| Formula | Space group | Case | Theory | Surface energy γ [J/m2] |
|---|---|---|---|---|
| Fe5Ir | Cmmm | (001) surface | r²SCAN | 2.52 |
| CaGa2Te4 | I422, #97 | (310) slab | r2SCAN+rVV10 | 0.45 |
| Er7Ni2Te2 | Imm2, #44 | (001) slab, spin-paired calculation | r2SCAN+rVV10 | 1.11 |
| Li12Cd6In | R-3, #148 | (5-3-22) slab | r²SCAN | 0.64 |